DFT results

Compound & System & Method & Remark & Difference in gas-referenced transition-state energy between the covered and clean surfaces (covered − clean) [eV] \\
\hline
reaction Ir(cyclo[CCHCHCHCH])* → Ir* + cyclo[CCHCHCHCH]* on Si-terminated IrSi(011) (axes b < a < c) precovered with 15.3 Si per nm² & 1.57 nm² cell & RPBE//rev-vdW-DF2 & the saddle has no imaginary mode on a rigid slab; the layer is metastable & -1.65 \\
reaction Rh(CH2CHCHCH2)(Cp)* → Rh(CH2CHCHCH)(Cp)* + H* on Rh(111) precovered with 12.7 H per nm² & 1.57 nm² cell & rev-vdW-DF2 & this method missed its lab check on clean surfaces' barriers; it binds differently on the clean surface & 1.39 \\
SiHCl$_3$* → SiHCl$_2$* + Cl* step on CsCl-type RuSi(110) with Ru/Si termination and a tmm precoverage of 2.1 nm⁻² & 0.97 nm² cell, tmm: trimethylenemethane & RPBE//rev-vdW-DF2 & the clean surface's value is doubtful & -0.11 \\
reaction Mo(N(CH3)2)4* → Mo(CH3NCH2)(N(CH3)2)3* + H* on Si-terminated tetragonal MoSi2(112) precovered with 6.1 Cl per nm² & 1.65 nm² cell & RPBE//rev-vdW-DF2 & the surface itself rearranges; the layer rearranges into a higher form than its reference, and a lower one may exist; the search may have missed a lower arrangement of the layer; may include a further rebuilding of the surface; it binds differently on the clean surface & 3.08 \\
reaction SiH3CH3* → CH3* + SiH3* on Si-terminated NbSi2(10-12) precovered with 7.8 CH3 per nm² & 1.53 nm² cell & r2SCAN+rVV10//rev-vdW-DF2 & the same calculation in rev-vdW-DF2 missed its lab check on clean surfaces' barriers; the barrier may be far too high, as the path may not begin at the reactant's lowest pose; the surface itself rearranges; the layer rearranges into a higher form than its reference, and a lower one may exist; may include a further rebuilding of the surface; the clean surface was searched harder than the layer; only an estimate, as no saddle converged; it binds differently on the clean surface & 0.82 \\
reaction (CH3)2NNH2* → N(CH3)2* + NH2* on Ru(0001) precovered with 1.9 (MeCp) per nm² & 1.59 nm² cell & rev-vdW-DF2 & this method missed its lab check on clean surfaces' barriers; the clean surface's cell may differ in width & 0.51 \\
Si$_2$Cl$_6$* → SiCl$_2$SiCl$_3$* + Cl*, Ni/Si-terminated NiSi(111), 1.9 Me-amd nm⁻² precoverage & 1.54 nm² cell, Me-amd: N,N'-dimethylacetamidinate & optB88-vdW//rev-vdW-DF2 & the same calculation in rev-vdW-DF2 missed its lab check on clean surfaces' barriers; the search may have missed a lower arrangement of the layer; the clean surface's cell may differ in width & -0.19 \\
the reaction Ru(tmm)(CO)3* → Ru(CH2C(CH)CH2)(CO)3* + H* on Al-terminated RuAl(100) precovered with 5.0 C2H5 per nm² & 1.61 nm² cell, tmm: trimethylenemethane & RPBE//rev-vdW-DF2 & it binds differently on the clean surface & 3.62 \\
the reaction AlH(CH3)2* → AlH(CH3)* + CH3* on Al-terminated Al3Ti(110) precovered with 17.1 Al per nm² & 1.4 nm² cell & r2SCAN+rVV10//rev-vdW-DF2 & the same calculation in rev-vdW-DF2 missed its lab check on clean surfaces' barriers; the barrier may be too high, as the path starts above the reactants' lowest state; the clean surface's value is doubtful & 0.72 \\
dissociation of adsorbed Ir(CH$_2$CHCH$_2$)(CO)$_3$ into adsorbed Ir(CH$_2$CHCH)(CO)$_3$ and H on CO-precovered Ir(211) (7.7 CO per nm²) & 1.82 nm² cell & r2SCAN+rVV10//rev-vdW-DF2 & the same calculation in rev-vdW-DF2 missed its lab check on clean surfaces' barriers; only an estimate, as no saddle converged; it binds differently on the clean surface & 1.51 \\
elementary step Mo(C$_6$H$_6$)$_2$(ads) → Mo(cyclo[CCHCHCHCHCH])(C$_6$H$_6$)(ads) + H(ads) on Mo(321) precovered with 6.6 CO nm⁻² & 1.67 nm² cell & r2SCAN+rVV10//rev-vdW-DF2 & the same calculation in rev-vdW-DF2 missed its lab check on clean surfaces' barriers; it binds differently on the clean surface & 2.56 \\
elementary step SiH$_3$CH$_3$* → SiH$_2$CH$_3$* + H* on the Cp-precovered (4.0 per nm²) Si-terminated CoSi$_2$(111) surface & 1.49 nm² cell & rev-vdW-DF2 & this method missed its lab check on clean surfaces' barriers; the layer has a lower arrangement that the search missed; the barrier may be too high, as the path starts above the reactants' lowest state; the saddle is mainly another motion than the bond's breaking; the clean surface's cell may differ in width; it binds differently on the clean surface & 0.80 \\
reaction Ti(N(CH3)2)2Cl2* → Ti(N(CH3)2)2Cl* + Cl* on Al-terminated γ-TiAl(110) precovered with 7.3 CH3 per nm² & 1.37 nm² cell & RPBE//rev-vdW-DF2 & the barrier may be far too high, as the path may not begin at the reactant's lowest pose; the surface itself rearranges; counts from the reactant's rearranged layer; it binds differently on the clean surface & 1.87 \\
reaction H2O* + O* → 2 OH* on Al/Rh-terminated RhAl(110) precovered with 6.9 Al(CH3) per nm² & 1.01 nm² cell & RPBE//rev-vdW-DF2 & the surface itself rearranges; the layer rearranges into a higher form than its reference, and a lower one may exist; it binds differently on the clean surface & 2.19 \\
reaction Cu(P(CH3)3)(Cp)* → Cu(cyclo[CCHCHCHCH])(P(CH3)3)* + H* on Al-terminated θ-CuAl2(001) precovered with 6.0 C2H5 per nm² & 1.83 nm² cell & rev-vdW-DF2 & this method missed its lab check on clean surfaces' barriers; the barrier may be too high, as the path starts above the reactants' lowest state; the surface itself rearranges; the layer rearranges into a higher form than its reference, and a lower one may exist; the search may have missed a lower arrangement of the layer; it binds differently on the clean surface & 3.13 \\
SiCl$_4$* scission to SiCl$_3$* + Cl* over Ni-terminated δ-phase Ni$_2$Si (100) (lattice axes b < a < c) carrying 2.9 preadsorbed CH$_2$CHCH$_2$ per nm² & 1.05 nm² cell & r2SCAN+rVV10//rev-vdW-DF2 & the same calculation in rev-vdW-DF2 missed its lab check on clean surfaces' barriers; the layer rearranges into a higher form than its reference, and a lower one may exist; it binds differently on the clean surface; the clean surface's value is doubtful & 1.11 \\